* Cs8NaAu6 (R-3): Meep, on r²SCAN photomask dense-line image contrast 97.7 %, mask-induced best-focus difference between two pitches 10.8 nm
* BaPd2Al5 (P4mm): Meep, on r²SCAN photomask dense-line image contrast 94.3 %, mask-induced best-focus difference between two pitches 14.2 nm
* Lu2Ru2O7 (Fd-3m): Meep, on r²SCAN with the gap of HSE06 photomask dense-line image contrast 99.9 %, mask-induced best-focus difference between two pitches 15.5 nm
* Co4ZrSc5 (P4/mmm): Meep, on r²SCAN photomask dense-line image contrast 93.2 %, mask-induced best-focus difference between two pitches 13.8 nm
* NiCrAs (P-62m): Meep, on r²SCAN photomask dense-line image contrast 95.7 %, mask-induced best-focus difference between two pitches 6.3 nm
* Y2Zr2N3 (C2/m): Meep, on r²SCAN photomask dense-line image contrast 99.5 %, mask-induced best-focus difference between two pitches 7.0 nm
* cubic antiperovskite InMn3N: Meep, on r²SCAN photomask dense-line image contrast 93.9 %, mask-induced best-focus difference between two pitches 8.4 nm
* Ir3GdB2 (P6/mmm): Meep, on r²SCAN photomask dense-line image contrast 97.8 %, mask-induced best-focus difference between two pitches 5.5 nm
* Al3Co5 (P4/mmm): Meep, on r²SCAN photomask dense-line image contrast 97.2 %, mask-induced best-focus difference between two pitches 5.3 nm
* Hf2Zr2C3O (R-3m): Meep, on r²SCAN photomask dense-line image contrast 98.9 %, mask-induced best-focus difference between two pitches 6.2 nm
* Ga6RhLa (P4/mmm): Meep, on r²SCAN photomask dense-line image contrast 92.2 %, mask-induced best-focus difference between two pitches 12.0 nm
* Mn2Hf (P6_3/mmc): Meep, on r²SCAN photomask dense-line image contrast 93.8 %, mask-induced best-focus difference between two pitches 10.5 nm
* Mo5Nb3 (Im-3m): Meep, on r²SCAN photomask dense-line image contrast 90.2 %, mask-induced best-focus difference between two pitches 14.1 nm
* ZnPrCa2 (I4/mmm): Meep, on r²SCAN+rVV10 photomask dense-line image contrast 93.9 %, mask-induced best-focus difference between two pitches 12.6 nm
* Rh4MgTm3 (R-3m): Meep, on r²SCAN photomask dense-line image contrast 94.8 %, mask-induced best-focus difference between two pitches 7.2 nm
* SnIrLu (P-62m): Meep, on r²SCAN photomask dense-line image contrast 93.1 %, mask-induced best-focus difference between two pitches 8.3 nm